First-principles data

At the rev-vdW-DF2 level, a lone Al adatom on biaxially stretched single-layer WS2 (3% tensile strain) (remark: the same calculation in r2SCAN+rVV10 missed its lab check on metal adatoms) shows an adsorption energy relative to the free atom (negative = bound) of -1.449 eV.
At the r²SCAN+rVV10 level, a single Y adatom on bare RuAl(110) (remark: this method missed its lab check on metal adatoms; the program warned about an electronic state; the slab's magnetism may be an artefact) shows an adsorption energy relative to the free atom (negative = bound) of -5.827 eV.
According to RPBE, one adsorbed Mn atom on a (111)-oriented Al substrate compressed by 3% along both in-plane directions (remark: the same calculation in r2SCAN+rVV10 missed its lab check on metal adatoms) has an adsorption energy relative to the free atom (negative = bound) of -1.717 eV.
At the RPBE level, a single V atom adsorbed on Ru(0001) (remark: the same calculation in r2SCAN+rVV10 missed its lab check on metal adatoms) shows an adsorption energy relative to the free atom (negative = bound) of -4.835 eV.